Computed values

Task: estimate the DD-r²SCANH result for TeAsI in P3m1.
Answer: calculated band gap 1.39 eV